zinc blende AlAs (F-43m), Co in an interstitial position, with the pure elements as reservoirs; r²SCAN with HSE06 band edges (remark: a lower state may be missing; not checked against measurements); defect formation energy with E_F halfway between the VBM and CBM 1.52 eV; most stable charge state with the Fermi level at midgap 1 e
adlayer of hfac on Cu(111), 1.41 nm² cell, hfac: hexafluoroacetylacetonate; RPBE//rev-vdW-DF2 (remark: not checked against measurements; lies above a mixture of thinner and denser layers in rev-vdW-DF2); adlayer formation energy per adsorbate at 1.4 nm⁻², from H2O(g), CH4(g), HF(g) and H2(g) 12.19 eV
OH-terminated α-cristobalite SiO2(101), 4.9 single SiOH/nm², reaction O-H* + Sn(NMe2)4 → O-Sn(NMe2)3* + HNMe2 (first ligand exchange), 1.63 nm² cell; rev-vdW-DF2//r²SCAN+rVV10 (remark: r2SCAN+rVV10 missed its lab check on barriers; no saddle was found; the barrier from the intact adsorbed state is unknown); energetic span of the reaction path, desorption included (largest rise from any state to a later one) 0.52 eV
Al(C2H5)2(EtCp) adsorbed on Al/Ni-terminated NiAl(110); r²SCAN+rVV10//rev-vdW-DF2 (remark: the same calculation in rev-vdW-DF2 missed its lab check; a bond is so stretched that an adsorbate may be little more than its pieces; some starts fell apart, so it may be short-lived); adsorption energy E_ads (negative = bound) -1.70 eV; formation energy referenced to solid Al and gas-phase CH4 and H2 9.24 eV